Calculated properties

## Si–N bond cleavage by aqueous HF2⁻ in the silicon nitride cluster model Si(NHSiH3)(OH)2-NHSiH3, with 3 extra explicit water molecules and 1 M etchant, via an associative route
PBE0-D3(BJ)/SMD//B3LYP-D4 results
remark: this method missed its lab check; the change with temperature is unreliable; ωB97M-V's Si-N barriers are far below those from measured etch rates
log₁₀(k_TST/s⁻¹) per bond (80 °C, [etchant] = 1 M): 2.4

## bare monoclinic WO3(001), ordered monolayer of the thiol C4H10S (R-SH → RS* + H*, R = butyl, H* on a surface anion), 3.69 molecules per nm², 2 per cell
rev-vdW-DF2 results
remark: protons moved, so the layer isn't quite the equation's product
count of tail torsion angles in the gauche state: 0 per cell
average number of bonds anchoring the adsorbate to the surface: 1 per molecule
average adsorbate–substrate bond length d(S–W): 2.82 Å

## the gas-phase dissociative electron attachment e⁻ + Hf(NH2)3(NMe2) → Hf(NH2)3⁻ + NMe2
PBE0-D3(BJ)//ωB97X-D3(BJ) results
remark: not checked against measurements
thermochemical onset at 0 K: 3.72 eV

## gas-phase dissociative electron attachment e⁻ + Se(OH)(OiPr) → Se(OH)⁻ + OiPr
ωB97M-V//ωB97X-D3(BJ) results
remark: not checked against measurements
thermochemical onset at 0 K: 0.75 eV

## formation of HfCl3 and CH3Cl from HfCl4 and CH3 via gas-phase abstraction
transition-state theory with Eckart tunneling on ωB97M-V//ωB97X-D3(BJ) results
remark: not checked against measurements; strong spin-orbit coupling is left out
log₁₀ reaction probability per collision (100 °C, high-pressure limit): -20.5
log₁₀ reaction probability per collision (200 °C, high-pressure limit): -16.8
log₁₀ reaction probability per collision (300 °C, high-pressure limit): -14.5
log₁₀ reaction probability per collision (400 °C, high-pressure limit): -12.8

## amorphous TiO2 with 4.1 OH/nm², HfCl4 adsorbed on a full inhibitor layer of acetylacetone (enol) (bound by Hacac + OH* → C5H7O2* + H2O; 2.0 per nm²), less one molecule per cell,, surface cell area 1.46 nm²
ωB97M-V//r2SCAN+rVV10 results
remark: not checked against measurements; a better pose may have been missed; one patch of a glass that a learned potential made
molecular adsorption energy (negative if bound): -1.90 eV

## rutile TiO2 with 1 Sc for Ti and 1 interstitial H in 16 formula units, lowest arrangement found, stress-free, space group P1, the ideal rutile cell's axes a ≤ b
DFT-PBEsol results
remark: the same calculation in PBEsol on the r2SCAN+rVV10 structure missed its lab check; the rutile cell can't hold a distortion that may lower it
ε∞,aa: 6.85
ε^∞_bb: 6.90
c-axis electronic dielectric constant: 8.14

## the fcc Cu(111) / 7 atomic planes of Ta-terminated rock-salt TaN(111) / 3 atomic planes of bcc Ta(110) / fcc Cu(111) junction, listed from the bottom up, matched at 19:13:14:19 surface cells, strained by up to 3.9%, each crystal's close-packed rows turned from the last one's by 10° then 16° then 7°, the two leads aligned
LAK + Landauer transport results
remark: the same calculation in r2SCAN missed its lab check on sharp joins of pure metals; an idealized interface
specific resistance: 3.54 fΩ m²
electron reflection coefficient R (mean): 79.8 %
Landauer conductance per unit area: 0.2252 ×10¹⁵ S/m²

## gas-phase dissociative electron attachment e⁻ + Bi(NMe2)3 → Bi(NMe2)2 + NMe2⁻
ωB97M-V//ωB97X-D3(BJ) results
remark: not checked against measurements
thermochemical onset at 0 K: 1.46 eV

## CHClBr2⁺(g) dissociating from its rearranged geometry to CHClBr(g) and Br⁺(g)
ωB97M-V//ωB97X-D3(BJ) results
remark: not checked against measurements
dissociation energy at 0 K: 4.03 eV

## aqueous Si(OSiH3)3–F + H2O reaction (Si–F cleavage assisted by NH3, cluster model of fluorinated SiO2), with 3 extra explicit water molecules and 1 M etchant, via an associative route
ωB97M-V/SMD//B3LYP-D4 results
remark: this method missed its lab check
ΔEel(separated reactants → product complex): -70.0 kJ mol⁻¹

## single gas-phase pair of neutral S and Hf atoms, lowest-lying electronic state obtained
scalar-relativistic r2SCAN results
highest occupied orbital eigenvalue εH at 1.2 Å: -3.61 eV
highest occupied orbital eigenvalue εH at 1.3 Å: -3.87 eV
highest occupied orbital eigenvalue εH at 1.4 Å: -4.51 eV
highest occupied orbital eigenvalue εH at 1.5 Å: -4.53 eV
highest occupied orbital eigenvalue εH at 1.6 Å: -4.53 eV
highest occupied orbital eigenvalue εH at 1.8 Å: -4.70 eV

## monoclinic HfO2(010) between W(110) electrodes, Hf atom (bonded to 7 O at 2.01 to 2.28 Å; 5.5 Å into the monoclinic HfO2(010) from the electrode's outer plane) in a stack
DFT (r2SCAN) results
remark: one small model of the interface
hafnium net charge from Bader partitioning of the ground-state density: 2.72 e

## the reaction CH2NH2* → CH2NH* + H* on Si-terminated HfSi(210) (axes b < c < a)
RPBE//rev-vdW-DF2 results
remark: not checked against measurements
reaction energy relative to isolated adsorbed species, without coadsorbate interactions: -0.04 eV

## hydroxylated m-ZrO2(-111) surface (4.5 bridging OH/nm²), reaction O-H* + MoCl5 → O-MoCl4* + HCl at a full inhibitor layer of bis(dimethylamino)dimethylsilane (bound by SiMe2(NMe2)2 + H* → SiC4H12N* + C2H7N; 2.3 per nm²), 1.33 nm² slab cell, gas phase at 10 Pa
transition-state theory on r2SCAN+rVV10 results
remark: not checked against measurements; a structure isn't fully relaxed; from a constrained structure, not a true saddle; the final products' energy is unknown; the reference layer relaxed to a lower form; with estimated vibrations
log10 of the net rate per site in s⁻¹ at 250 °C, for this reaction in the absence of competing ones: -28.6
log10 of the net rate per site in s⁻¹ at 400 °C, for this reaction in the absence of competing ones: -22.3
log10 of the net rate per site in s⁻¹ at 550 °C, for this reaction in the absence of competing ones: -18.3

## low-cristobalite SiO2 (101) facet terminated by single silanols at 4.9/nm², surface O atom (bonded to Si, and to Mo of the adsorbate; 0.3 Å below the adsorbate-free surface's top heavy atom) beside the adsorbed product of the step O-Mo(NMe2)3* → O-MoH(NMe2)2* + MeN=CH2 (earlier: Mo(NMe2)4 binds at O-H and loses NMe2 as HNMe2), coverage = 0.61/nm2
r2SCAN ΔSCF on r2SCAN+rVV10 geometries results
remark: its lab check passed, but had no case like this; not fully relaxed in its magnetic state; the product may have lower forms
oxygen 1s ionisation energy referred to the adsorbate-free surface's vacuum level after calibration against a single measured line: 536.87 eV
EB(O 1s) − EB(substrate O 1s): -1.11 eV
initial-state O 1s chemical shift referenced to the substrate signal: -0.14 eV
final-state contribution to the O 1s core-level shift relative to the substrate peak: -0.97 eV